Computed values

crystal & space group & theory & remark & frequency of the most unstable phonon mode [1/cm] & ω_max [1/cm] \\
\hline
4Hb-tantalum disulfide & - & r2SCAN+rVV10 & has imaginary modes & -61 & 395 \\
Fe5Si2B & I4/mcm & r²SCAN & has imaginary modes & -133 & 505 \\